According to r2SCAN+rVV10, SnBiSe3 (No. 148) ((0001) biaxial strain, ε = +0.8%) has a calculated smallest direct gap of 0.310 eV.